Computed values

ZrSe₃ [Cmcm], pressurized to 3 GPa / r²SCAN+D3(BJ) / lattice constant a 5.326 Å / lattice constant b 18.43 Å / lattice constant c 3.712 Å / density 5.981 g/cm³ / mean distance to the nearest neighbour 2.536 Å / shortest distance from Zr to its first shell of neighbours 2.717 Å
VAu₇ [I4/mmm], in the unit cell of VPd₇ / PBEsol / mean distance to the nearest neighbour 2.691 Å / mean distance from the Au site to its 12 nearest neighbours 2.727 Å
Te2Se [P63mc], started as P63mc / RPA@r²SCAN / formation energy 0.07 eV/atom
V2PdNi3 [P4/mmm] / PET-OMat-S (machine-learned potential) (remark: without LO-TO splitting) / highest zone-center phonon 280 cm-1
Zr₄InBi [Cmmm] / MACE-MPA-0 (machine-learned potential) / bulk modulus 97 GPa
CoFe₂Ni₅ [Cmmm] / PBEsol / magnetic moment 1.25 μB/atom
Pt₅ZnP [P4/mmm], pressurized to 10 GPa / PBEsol / computed band gap 0.00 eV
V₄Mo₃Ru [P4/mmm] / TPSS / density of states within about 0.2 eV of the Fermi level 0.628 states/eV per atom
YAu [Cmcm] / SCAN+rVV10 / density of states within about 0.2 eV of the Fermi level 0.680 states/eV per atom / mean Fermi velocity 4.014 10⁵ m/s
SrRhHgGa₂ [P4/mmm] / SevenNet-0 (machine-learned potential) / formation energy -0.39 eV/atom
In₃AlAs₂Sb₂ [P3m1] / PBEsol / formation energy -0.12 eV/atom
BaPtIrGe₂ [I4̄m2] / MACE-MPA-0 (machine-learned potential) / volume 22.5 Å³/atom